- Ge$_6$SSe$_3$Te$_2$ [Pm]: mBJ hole effective mass (harmonic mean over directions) 0.059 m_0
- Li$_6$TeO$_6$ [R-3]: GLLB-SC (remark: doubtful) hole effective mass (harmonic mean over directions) 6.099 m_0